YPtSb (F-43m) was studied in r2SCAN with spin–orbit coupling (remark: The undoped crystal's own electrons and holes change the coefficient by 10 μV/K or more up to 10¹⁸ per cm³ at 600 K and up to 10¹⁹ at 900 K, and the second set's often at heavier doping and lower temperature too. Those values hang on the gap, and on giving electrons and holes the same relaxation time. HSE06 gives these bands a gap of 0.58 eV), where its S_undoped(300 K) with DOS scattering equals -410 μV K⁻¹, its S_undoped(600 K) with DOS scattering equals -210 μV K⁻¹ and its S_undoped(900 K) with DOS scattering equals -88 μV K⁻¹.
Ga2CaBa2As4 (C2/m, monoclinic) was studied in r2SCAN with spin–orbit coupling (remark: The undoped crystal's own electrons and holes change the coefficient by 10 μV/K or more up to 10¹⁸ per cm³ at 300 K, up to 10²⁰ at 600 K and up to 10²⁰ at 900 K, and the second set's often at heavier doping and lower temperature too. Those values, of which some even have their sign reversed, hang on the gap, and on giving electrons and holes the same relaxation time. r2SCAN usually makes a gap too narrow. HSE06 gives these bands a gap of 0.52 eV), where its S_undoped(300 K) with DOS scattering equals -366 μV K⁻¹, its S_undoped(600 K) with DOS scattering equals -202 μV K⁻¹ and its S_undoped(900 K) with DOS scattering equals -165 μV K⁻¹.
Within r2SCAN with spin–orbit coupling, Al3BC (P63/mmc, hexagonal) (remark: The undoped crystal's own electrons and holes change the coefficient by 10 μV/K or more up to 10¹⁸ per cm³ at 600 K and up to 10¹⁹ at 900 K, and the second set's often at heavier doping and lower temperature too. Those values hang on the gap, and on giving electrons and holes the same relaxation time. r2SCAN usually makes a gap too narrow. HSE06 gives these bands a gap of 0.99 eV) is found to have a S_undoped(600 K) with DOS scattering of -468 μV K⁻¹ and a S_undoped(900 K) with DOS scattering of -319 μV K⁻¹.
ZnGaAsS (R3m) was studied in r2SCAN with spin–orbit coupling, where its S_undoped(900 K) with DOS scattering equals -750 μV K⁻¹.